First-principles data

| Compound | Space group | Case | Method | Remark | Result | measured |
|---|---|---|---|---|---|---|
| ZrNi<sub>2</sub>Si<sub>2</sub> | I4/mmm | - | DFT-PBEsol | - | K<sub>0</sub> 186 GPa | - |
| Y<sub>2</sub>GaSbO<sub>7</sub> | Imma | ion: O, by: vacancy, directions: 3 | r2SCAN (on a learned potential's structures, which DFT didn't relax again where its forces were small, with any size correction from that potential's own relaxations) | - | oxygen vacancy migration energy for three-dimensional diffusion 2.21 eV | - |
| MgAlH<sub>5</sub> | C222<sub>1</sub> | - | DFT-HSE06 | - | mean atomic volume 8.9 Å3/atom | - |
| monoclinic TaTe<sub>2</sub> | C2/m | - | vdW-DF3-opt2 | - | ρ<sub>calc</sub> 9.22 g/cm^3; energy relative to competing phases -41 meV per atom; electronic density of states at the Fermi level N(E<sub>F</sub>) 0.36 per eV per atom | density 9.4 g/cm³ |
| BiMg<sub>2</sub>O<sub>2</sub>(PO<sub>4</sub>) | Cmcm | (130) facet | DFT-r2SCAN | - | E<sub>surf</sub> 0.86 J/m2 | - |
| SrSiN2 | P21/c | - | an optimally tuned hybrid (PBE-based, with a spin-orbit correction) | - | theoretical energy difference ΔE<sub>g</sub> between the smallest direct and fundamental band gaps using the optimally tuned (OT) hybrid 0.15 eV | - |
| Zn<sub>2</sub>GeSiP<sub>4</sub> | I-4 | - | r2SCAN+rVV10 | - | theoretical electronic band gap 1.36 eV | - |
| Mg<sub>2</sub>PdAl<sub>3</sub> | R-3m | - | DFT-r2SCAN | - | K<sub>0</sub> 90 GPa | - |
| Ca2In2O5 | Ima2 | - | DFT-r2SCAN | - | formation energy -2.38 eV/atom | - |
| ordered Hf<sub>0.75</sub>Zr<sub>0.25</sub>N | Pm-3m | - | DFT-r2SCAN | - | ρ<sub>calc</sub> 12.13 g/cm^3; energy relative to competing phases 53 meV per atom; cohesive energy of the solid 7.43 eV/atom; electronic density of states at the Fermi level N(E<sub>F</sub>) 0.30 per eV per atom | - |
| antiperovskite Ce<sub>3</sub>AlN | - | (100) facet | DFT-r2SCAN | - | E<sub>surf</sub> 0.96 J/m2 | - |
| AgCuCdSiTe4 | I-4 | - | r2SCAN+rVV10 | - | ρ<sub>calc</sub> 5.85 g/cm^3; energy relative to competing phases 12 meV per atom; cohesive energy of the solid 3.13 eV/atom | - |
| K2Na5 | R-3m | - | DFT-r2SCAN | - | mean atomic volume 48.3 Å3/atom | - |
| MoSi2-type Ti<sub>2</sub>Zn | I4/mmm | - | DFT-r2SCAN | - | K<sub>0</sub> 122 GPa | - |
| sulvanite-type Cu<sub>3</sub>TaTe<sub>4</sub> | - | - | an optimally tuned hybrid (PBE-based) | - | tuned fraction of short-range exact exchange 25.8 %; spread of the Wannier function used for tuning 3.24 Å² | - |
| BaCdPF | P4/nmm | - | DFT-HSE06 | or more | m<sub>h</sub>* in the heaviest direction (HSE06) 50 mₑ | - |
| CoAsS | Pca2<sub>1</sub> | (010) facet | RPBE | - | oxygen adsorption energy calculated with the RPBE functional 1.73 eV; RPBE E<sub>ad</sub>(CO) -1.13 eV; RPBE adsorption energy of O relative to that of CO 2.87 eV | - |
| Sc<sub>8</sub>SnSi<sub>7</sub>O<sub>28</sub> | Cm | - | r2SCAN, harmonic | - | lowest zone-centre optical mode frequency calculated with r2SCAN (negative if imaginary) -53 1/cm; highest zone-centre mode frequency from r²SCAN, neglecting LO–TO splitting 1184 1/cm; r2SCAN frequency of the softest cell-doubling mode (imaginary shown as negative) -56 1/cm; largest imaginary phonon frequency (r2SCAN, given as negative, 0 if none) -56 1/cm; highest r2SCAN phonon frequency 1212 1/cm | - |
| MgCd<sub>2</sub>Zn<sub>2</sub>S<sub>5</sub> | I-4m2 | - | DFT-r2SCAN | - | rigidity modulus 23 GPa; Young modulus 62 GPa | - |
| La<sub>7</sub>PdNb<sub>24</sub>O<sub>72</sub> | P1 | - | DFT-HSE06 | - | theoretical electronic band gap 2.80 eV | - |
| Mg<sub>2</sub>Ga<sub>2</sub>SeS<sub>4</sub> | P-3m1 | - | DD-RSH-CAM with spin-orbit coupling | - | theoretical DD-RSH-CAM direct–fundamental gap difference E<sub>g</sub>,dir − E<sub>g</sub> 0.00 eV | - |
| MgIn2GeN4 | I-42m | - | DFT-r2SCAN | - | theoretical smallest direct band-gap energy E<sub>g</sub>,dir 1.24 eV | - |
| Dy<sub>4</sub>SnTe<sub>3</sub> | I4/mmm | - | DFT-r2SCAN | - | rigidity modulus 37 GPa; Young modulus 93 GPa | - |
| PtSnSe | P2<sub>1</sub>3 | - | DFT-HSE06 | - | theoretical electronic band gap 0.78 eV | - |
| Bi<sub>2</sub>ZnO<sub>4</sub> | P4/ncc | - | DFT-r2SCAN | - | formation energy -1.32 eV/atom | - |
| La2S3 | Pnma | - | r2SCAN+rVV10 | - | ρ<sub>calc</sub> 4.98 g/cm^3; energy relative to competing phases -77 meV per atom; cohesive energy of the solid 6.08 eV/atom | density 4.93 g/cm³ (type A); La2S3 (phase not stated): cohesive energy 683.6 kcal/mol |
| rocksalt ZrS | - | spin-unpolarized | DFT-r2SCAN | - | formation energy -1.56 eV/atom | - |
| α-RbN<sub>3</sub> | I4/mcm | - | DFT-HSE06 | - | theoretical smallest direct band-gap energy E<sub>g</sub>,dir 5.54 eV; theoretical electronic band gap E<sub>g</sub> with SOC included 5.54 eV | - |
| zinc-blende AlP | F-43m | - | r2SCAN+rVV10 | - | net magnetization 0.00 μB/atom | - |
| NbReSi | Ima2 | (121) facet | DFT-r2SCAN | - | E<sub>surf</sub> 2.60 J/m2 | - |
| TaGa | P2<sub>1</sub>3 | - | DFT-r2SCAN | - | ρ<sub>calc</sub> 12.39 g/cm^3; cohesive energy of the solid 5.47 eV/atom; electronic density of states at the Fermi level N(E<sub>F</sub>) 0.648 per eV per atom | - |
| Mg<sub>2</sub>CdTeSe<sub>2</sub> | Cmc2<sub>1</sub> | - | r2SCAN+rVV10 | - | ρ<sub>calc</sub> 4.28 g/cm^3; energy relative to competing phases 57 meV per atom; cohesive energy of the solid 3.24 eV/atom | - |